Compound; Symmetry; System; Theory; Remark; Result
trigonal Sc3N2; P-3m1, #164; -; GGA-PBEsol; -; enthalpy of formation -1.70 eV atom⁻¹
tetragonal LaCu2GeSi; I4mm, #107; -; r²SCAN; -; "phonon-induced electrical resistivity parallel to the basal plane at 300 K 14.70 μΩ·cm; phonon-induced electrical resistivity in the c direction at 300 K 13.39 μΩ·cm; electron-phonon coupling parameter 0.305; electronic mean free path ℓ at 300 K 11.86 nm"
rhombohedral In2Al5P3As4; R3m, #160; -; r²SCAN; -; electron band mass 0.34 m₀
trigonal Rb2La2SSe3; P3m1, #156; -; vdW-DF-cx; -; electron band mass 0.63 m₀
TaPd6Sn; P4/mmm; -; HSE; -; enthalpy of formation -0.64 eV atom⁻¹
trigonal PdAuPtSn2; P3m1, #156; -; HSE; without LO-TO splitting; maximum zone-center phonon frequency (no LO-TO splitting) 194 cm^-1
monoclinic W3Te5Se; Cm, #8; same cell size and shape as W3Te5S; rVV10; without LO-TO splitting; maximum zone-center phonon frequency (no LO-TO splitting) 245 cm^-1
monoclinic Sn3TeSeI2; Cm, #8; -; AM05; doubtful: it includes the strain energy of another functional's geometry; mixing energy relative to Sn3Se2I2 and Sn3Te2I2 in the C2/m structure 2.789 meV per atom
trigonal Ga4N3As; P3m1, #156; +3% biaxial strain in (10-10), no Poisson relaxation; GGA-PBEsol; doubtful; E_strained − E_unstrained 22.28 meV per atom
orthorhombic WMoIrCo; Pmmm, #47; (001) in-plane biaxial strain of +2.4%; r²SCAN; -; lowest optical phonon frequency at Γ (imaginary shown as negative) 111.0 cm^-1
rhombohedral KLa2FeO6; R-3, #148; -; r²SCAN; -; net spin moment 0.30 Bohr magnetons per atom
Hf2WRu; P4/mmm; -; SevenNet-l3i5 (machine-learned potential); -; enthalpy of formation -0.37 eV atom⁻¹
monoclinic ZnMoO4 (zinc molybdate); P2/c, #13; (100) in-plane biaxial strain of -4.5%; GGA-PBEsol; -; "E_strained − E_unstrained 33.65 meV per atom; average of the two in-plane principal stresses (tension taken as positive) -11.38 GPa"
tetragonal ScInN2; P-4m2, #115; uniaxial [001] strain of -0.75%; SevenNet-l3i5 (machine-learned potential); -; "E_strained − E_unstrained 0.184 meV per atom; longitudinal stress in uniaxial tension (+) or compression (−) -0.513 GPa"
Sc2Ru3Pt; R-3m; -; HSE; without LO-TO splitting; maximum zone-center phonon frequency (no LO-TO splitting) 295 cm^-1
orthorhombic Tl4Au4Se2TeS; Imm2, #44; -; HSE; -; enthalpy of formation -0.27 eV atom⁻¹